* Ni(cyclo[C(CHCH3)CHCHCHCH]) adsorbed on Ni-terminated δ-Ni2Si(100) (axes b < a < c) precovered with 15.3 Si per nm², periodic surface cell of 1.05 square nanometres: rev-vdW-DF2 smallest bond length between Ni of the adsorbate and Si of the surface 2.25 Å, smallest bond length between C of the adsorbate and Si of the surface 1.97 Å, r_max(C–C), adsorbate-internal bonds 1.54 Å, r_max(Ni–C), adsorbate-internal bonds 2.28 Å